First-principles data

| compound | symmetry | method | density of states within about 0.2 eV of the Fermi level [states/eV per atom] |
|---|---|---|---|
| MgRuIn2 | Cmcm | HSE12s | 0.229 |